DFT results

When titanium diselenide (TiSe2) (Pca2_1, no. 29) (at 2 GPa) is calculated with LDA (remark: doubtful: it includes the strain energy of another functional's geometry), the H − H(P42/nmc) is -186.3 meV per atom.

We ran PBE on cubic hafnium oxide (at 8 GPa) and found that its H − H(P42/nmc) is 22.35 meV per atom.

We ran PW91 on titanium disulfide (TiS2) (P6_3/mmc, no. 194) (at 4 GPa) (remark: doubtful: it includes the strain energy of another functional's geometry) and found that its H − H(P42/nmc) is -157.4 meV per atom.